Simulation summary

Formula  Symmetry  System  Functional  Mean separation of the defect's phosphorus atom from 3 neighbouring oxygen atoms [Å]  Smallest bond length r(F–Zr) at the defect centre [Å]
ZrSiO4  I41/amd  F on O's site next to P on Si's site, charge 0, Cs symmetry  RPBE at r2SCAN's lattice  1.596  2.080